Simulation summary

We ran ωB97X-D3(BJ) on gaseous Ru(NH2NH)(OH)F4 (remark: spin-contaminated) and found that its electric dipole moment is 7.23 D. When gaseous In(CH2CHCH2)(CH3)2 is calculated with ωB97X-D3(BJ), the electric dipole moment is 0.64 D. When gaseous Ir(acac)2I (acac: acetylacetonate) is calculated with ωB97X-D3(BJ), the electric dipole moment is 2.17 D. When gaseous V(OH)(OEt)3 (name: triethoxo(hydroxo)vanadium) is calculated with ωB97M-V without VV10//ωB97X-D3(BJ), the electric dipole moment is 1.90 D. When gaseous PtF5I is calculated with ωB97X-D3(BJ), the electric dipole moment is 7.63 D. When gaseous Ti(N(CH3)2)(NH2NH)Cl2 is calculated with ωB97X-D3(BJ), the electric dipole moment is 4.71 D. When gaseous WO(CH3S)F3 is calculated with ωB97X-D3(BJ), the electric dipole moment is 2.57 D. We ran ωB97M-V without VV10//ωB97X-D3(BJ) on gaseous SeCl(NiPr2) (name: chloro(diisopropylamido)selenium) and found that its electric dipole moment is 3.28 D. When gaseous Hf(OSiH2OSiH2OSiH2OSiH2(cyclo[CHCHCHCHCH]))Cl3 is calculated with ωB97X-D3(BJ), the electric dipole moment is 5.40 D. We ran ωB97X-D3(BJ) on gaseous RuH(CH3)2Cp(CO) (remark: a species has a lower, rearranged form) and found that its electric dipole moment is 2.95 D. When gaseous WO((CH3)3CNH)F3 is calculated with ωB97X-D3(BJ), the electric dipole moment is 5.72 D. When gaseous GaH2(CH3) is calculated with ωB97X-D3(BJ), the electric dipole moment is 0.77 D. When a pair of neutral Lu and Re atoms in vacuum (lowest electronic state found, positive if the Re end is positive) is calculated with scalar-relativistic r2SCAN, the net electric dipole at a pair distance of 0.9 Å is 0.43 D, the net electric dipole at a pair distance of 1 Å is 0.52 D, the net electric dipole at a pair distance of 1.1 Å is 0.40 D, the net electric dipole at a pair distance of 1.2 Å is 0.08 D, the net electric dipole at a pair distance of 1.3 Å is -0.37 D and the net electric dipole at a pair distance of 1.4 Å is -0.90 D. When gaseous Nd(iPr-guan)3 (from the crystal with space group C2/c, 4 formula units per primitive cell) is calculated with rev-vdW-DF2, the electric dipole moment is 0.03 D and the average neodymium–nitrogen bond length is 2.485 angstrom. When gaseous TiCl4(thf) (name: tetrachloro(tetrahydrofuran)titanium) is calculated with ωB97M-V without VV10//ωB97X-D3(BJ), the electric dipole moment is 6.12 D. We ran ωB97X-D3(BJ) on gaseous Rh(CH3CH2O)(CO)4 and found that its electric dipole moment is 2.27 D. We ran ωB97X-D3(BJ) on gaseous CF3C(O)CHC(CF3)OSiH2SiH3 and found that its electric dipole moment is 0.72 D. We ran ωB97X-D3(BJ) on gaseous RhH2(CH3)(PF3)3 and found that its electric dipole moment is 0.70 D. When gaseous SbMe2(tBu) (name: (tert-butyl)dimethylantimony) is calculated with ωB97M-V without VV10//ωB97X-D3(BJ), the electric dipole moment is 0.70 D. When gaseous Zr(CH3)2Cl2 is calculated with ωB97X-D3(BJ), the electric dipole moment is 1.82 D. When gaseous IrH(acac)(PH2)(CO)2 (acac: acetylacetonate) is calculated with ωB97X-D3(BJ), the electric dipole moment is 2.88 D.